First-principles data

## rhombohedral zirconium niobium carbide (ZrNb3C3) (R3m)
GGA-PBEsol results
lowest optical phonon frequency at Γ (imaginary shown as negative): 72.02 cm⁻¹

## monoclinic Cu-Al compound CuAl5 (C2/m)
GGA-PBEsol results
V/N: 15.2 Å³ per atom

## monoclinic nickel gold fluoride (NiAu2F8) (C2/m)
BEEF-vdW results
largest single-site spin moment (m_max): 1.668 Bohr magnetons

## tetragonal Sr2H2BrI (P4mm)
DFT-LDA results
V/N: 22.0 Å³ per atom